## the aqueous conversion of [Fe(C6H12NO4)(H2O)2]²⁺ (distorted octahedral, sextet, ligand bound by 2 alcohol OH, 1 amine N and 1 carboxyl O, protonated at coordinated alcohol O ×2) to [Fe(C6H13NO4)(OH)(H2O)4]²⁺ (octahedral, sextet, ligand bound by 1 carboxyl O, protonated at alcohol O ×2 and amine N), balanced by liquid water; ligand, in any protonation state: bicinate
r²SCAN-D4/SMD//B3LYP-D4 with no outer waters results
remark: not checked against measurements
ΔG⦵ at 25 °C: -1.0 kJ/mol

## amorphous In-Ga-Zn oxide (In:Ga:Zn = 2:3:1), O atom (neighbours Ga at 1.86 Å (which has 4 O), Ga at 1.91 Å (4 O), In at 2.11 Å (5 O); 3.36 Å from the defect) at an O vacancy holding one H (charge +1; as H on metal; the missing O was bonded to 1 In and 2 Ga; nearest metals Ga at 1.8 Å, In at 1.9 Å, Ga at 2.8 Å, Ga at 3.3 Å and Ga at 3.4 Å)
LAK ΔSCF on r²SCAN geometries results
remark: not checked against measurements; a learned potential made the glass; without the cell's charged background, about 0.2 eV higher per unit of positive charge
O 1s core-level binding energy shift relative to the O average in the defect-free film: 0.27 eV